First-principles data

When a Ga atom (bonded to 4 O at 1.83 to 1.85 Å) in amorphous InGaZnO4 of low density (5.53 g/cm³) (defect-free, quenched sample 4) is calculated with r2SCAN (remark: such values missed their lab check; a learned potential made the glass), the quadrupole coupling C_Q of ⁷¹Ga is 8.8 MHz and the field-gradient asymmetry η is 0.88.